DFT results

tetragonal BaAu2P (barium gold phosphide) (I-4m2, #119) / r²SCAN+rVV10 / field gradient Vzz (Au) 45.8 ×10²¹ V/m² / field gradient's asymmetry (Au) 0.66
orthorhombic Hf3NiIr2GaAl2 (Amm2, #38) / r2SCAN meta-GGA / field gradient Vzz (Ir) 44.4 ×10²¹ V/m² / field gradient's asymmetry (Ir) 0.22
PdAuSn4 (P21/c) / r2SCAN meta-GGA / field gradient Vzz (Au) 17.9 ×10²¹ V/m² / field gradient's asymmetry (Au) 0.50
monoclinic intermetallic Y8IrZn2 (C2/m, #12) / r2SCAN meta-GGA / field gradient Vzz (Ir) -8.63 ×10²¹ V/m² / field gradient's asymmetry (Ir) 0.59 / quadrupole coupling size (Ir) 170 MHz / highest NQR line (Ir) 89.9 MHz
monoclinic La4YN4 (lanthanum yttrium nitride) (C2/m, #12) / r2SCAN meta-GGA / field gradient Vzz (Y) 1.48 ×10²¹ V/m² / field gradient's asymmetry (Y) 0.40
monoclinic RhPtGe2 (rhodium platinum germanide) (P21/m, #11) / r2SCAN meta-GGA / field gradient Vzz (Pt) 14.4 ×10²¹ V/m² / field gradient's asymmetry (Pt) 0.78
SrPt2B (P6222) / r2SCAN meta-GGA / field gradient Vzz (Pt) 25.8 ×10²¹ V/m² / field gradient's asymmetry (Pt) 0.96
Na2Ti2Sb2O (I4/mmm) / r2SCAN meta-GGA / field gradient Vzz (Na) 0.09 ×10²¹ V/m² / field gradient's asymmetry (Na) 0.29 / quadrupole coupling size (Na) 0.234 MHz / highest NQR line (Na) 0.118 MHz / field gradient's asymmetry (Ti) 0.21
tetragonal intermetallic Ti5IrZn4 (P4/mmm, #123) / r2SCAN meta-GGA / field gradient Vzz (Ir) -16.8 ×10²¹ V/m² / field gradient's asymmetry (Ir) 0.00 / quadrupole coupling size (Ir) 331 MHz / highest NQR line (Ir) 166 MHz
CsCuHgSe2 (Cmme) / r²SCAN+rVV10 / field gradient Vzz (Hg) 3.00 ×10²¹ V/m² / field gradient's asymmetry (Hg) 0.77 / quadrupole coupling size (Hg) 28.1 MHz / highest NQR line (Hg) 15.4 MHz
monoclinic intermetallic Sr2PtGa (P21/m, #11) / r2SCAN meta-GGA / field gradient Vzz (Pt) -18.2 ×10²¹ V/m² / field gradient's asymmetry (Pt) 0.40
Co5Pt (Cmmm) / r2SCAN meta-GGA / field gradient Vzz (Pt) -1.14 ×10²¹ V/m² / field gradient's asymmetry (Pt) 0.64
Ag2HgSiSe2S2 (C2) / r2SCAN meta-GGA / field gradient Vzz (Hg) 23.5 ×10²¹ V/m² / field gradient's asymmetry (Hg) 0.46 / quadrupole coupling size (Hg) 220 MHz / highest NQR line (Hg) 114 MHz
Pt2RhTe6 (P-31m) / r²SCAN+rVV10 / field gradient Vzz (Pt) 8.32 ×10²¹ V/m² / field gradient's asymmetry (Pt) 0.00
tetragonal intermetallic CaMg9Au2 (I41/amd, #141) / r2SCAN meta-GGA / field gradient Vzz (Au) 10.1 ×10²¹ V/m² / field gradient's asymmetry (Au) 0.42
beta-pyrochlore RbOs2O6 / r2SCAN meta-GGA / field gradient Vzz (Os) -8.52 ×10²¹ V/m² / field gradient's asymmetry (Os) 0.27
orthorhombic La2RhPt7Ge (lanthanum rhodium platinum germanide) (Amm2, #38) / r2SCAN meta-GGA / field gradient Vzz (Rh) -2.32 ×10²¹ V/m² / field gradient's asymmetry (Rh) 0.26
La3CuAu (Cmcm) / r2SCAN meta-GGA / field gradient Vzz (Au) -1.78 ×10²¹ V/m² / field gradient's asymmetry (Au) 0.17
tetragonal intermetallic HfRhIrSn (I-4m2, #119) / r2SCAN meta-GGA / field gradient Vzz (Hf) -8.92 ×10²¹ V/m² / quadrupole coupling size (Hf) 727 MHz / highest NQR line (Hf) 156 MHz
trigonal AgNiAuF6 (silver nickel gold fluoride) (P-31c, #163) / r²SCAN+U / field gradient Vzz (Au) 1.48 ×10²¹ V/m² / field gradient's asymmetry (Au) 0.00 / quadrupole coupling size (Au) 19.6 MHz / highest NQR line (Au) 9.78 MHz
monoclinic intermetallic FeNi2PdPt (P21/m, #11) / r2SCAN meta-GGA / field gradient Vzz (Pt) 4.90 ×10²¹ V/m² / field gradient's asymmetry (Pt) 0.42
hexagonal intermetallic Y3RhPt2Zn3 (P-62m, #189) / r2SCAN meta-GGA / field gradient Vzz (Pt) 23.0 ×10²¹ V/m² / field gradient's asymmetry (Pt) 0.00
monoclinic Hg2O(NO3) (P21/c, #14) / r²SCAN+rVV10 / field gradient Vzz (N) 0.39 ×10²¹ V/m² / field gradient's asymmetry (N) 0.95 / quadrupole coupling size (N) 0.194 MHz / highest NQR line (N) 0.191 MHz
tetragonal intermetallic Ti2PdPt2 (P4/mbm, #127) / r2SCAN meta-GGA / field gradient Vzz (Pd) 1.99 ×10²¹ V/m²